Q: What does r2SCAN+D3(BJ)-ATM give for BaCa3O4 [Pm-3m]?
A: The Γ-point frequency of the computational cell's topmost phonon branch is 416.0 cm^-1.

Task: estimate the DFT-r2SCAN result for RbNa$_{2}$AgSO [Pmn2$_{1}$, No. 31].
Answer: Γ-point frequency of the computational cell's topmost phonon branch 584.7 cm^-1

Q: What does EAM (force field) give for ZrAu4 [I4/m]?
A: The Γ-point frequency of the computational cell's topmost phonon branch is 147.0 cm^-1.

Q: What does PET-OMat-S (machine-learned potential) give for Ca$_{4}$Si$_{2}$Se$_{7}$S [Pm, No. 6]?
A: The Γ-point frequency of the computational cell's topmost phonon branch is 465.1 cm^-1 and the enthalpy of mixing ΔH$_{mix}$ from the Ama2 end members Ca$_{2}$SiS$_{4}$ and Ca$_{2}$SiSe$_{4}$ is -5.754 meV atom⁻¹.

Task: estimate the DFT (LDA) result for Ca3SiO [Pm-3m].
Answer: Γ-point frequency of the computational cell's topmost phonon branch 411.9 cm^-1

Q: What does PET-MAD-S 1.6 (machine-learned potential) give for KNa$_{2}$H$_{2}$F [Amm2, No. 38]?
A: The Γ-point frequency of the computational cell's topmost phonon branch is 902.5 cm^-1 and the enthalpy of mixing ΔH$_{mix}$ from the I4/mmm end members K$_{3}$H$_{2}$F and Na$_{3}$H$_{2}$F is 46.72 meV atom⁻¹.

Q: What does DFT-r2SCAN give for SrLiNaBr4 [Cm]?
A: The Γ-point frequency of the computational cell's topmost phonon branch is 281.6 cm^-1.

Q: What does PET-MAD-S 1.6 (machine-learned potential) give for Ti$_{2}$BiSbAs$_{2}$ [Cm, No. 8]?
A: The Γ-point frequency of the computational cell's topmost phonon branch is 279.6 cm^-1 and the enthalpy of mixing ΔH$_{mix}$ from the Fmm2 end members Ti$_{2}$BiSb$_{3}$ and Ti$_{2}$BiAs$_{3}$ is 16.93 meV atom⁻¹.

Task: estimate the DFT-r2SCAN result for In$_{3}$Al$_{2}$As$_{2}$NP$_{2}$ [Cm, No. 8].
Answer: Γ-point frequency of the computational cell's topmost phonon branch 691.0 cm^-1 and enthalpy of mixing ΔH$_{mix}$ from the Cm end members In$_{3}$Al$_{2}$N$_{3}$P$_{2}$ and In$_{3}$Al$_{2}$As$_{3}$P$_{2}$ 5.009 meV atom⁻¹

Q: What does DFT-r2SCAN give for ZnHg3Se4 [Cm]?
A: The Γ-point frequency of the computational cell's topmost phonon branch is 191.3 cm^-1 and the enthalpy of mixing ΔH$_{mix}$ from the P63mc end members ZnSe and HgSe is 18.19 meV atom⁻¹.

Q: What does DFT-HSE06 give for Sr$_{9}$PN$_{5}$ [Cm, No. 8]?
A: The Γ-point frequency of the computational cell's topmost phonon branch is 476.5 cm^-1 and the enthalpy of mixing ΔH$_{mix}$ from the C2/m end members Sr$_{3}$N$_{2}$ and Sr$_{3}$P$_{2}$ is 29.11 meV atom⁻¹.

Q: What does N12 give for Hg$_{4}$SSe$_{2}$Te [I$\bar{4}$2m, No. 121]?
A: The Γ-point frequency of the computational cell's topmost phonon branch is 226.4 cm^-1.